DFT results

Within r²SCAN+rVV10, K2PdH5 (space group I4/mmm, tetragonal) is found to have an energy of formation of -0.30 eV per atom.

Within r²SCAN+rVV10, Tl2La2SnTe5 (space group Cm, monoclinic) is found to have an energy of formation of -1.10 eV per atom.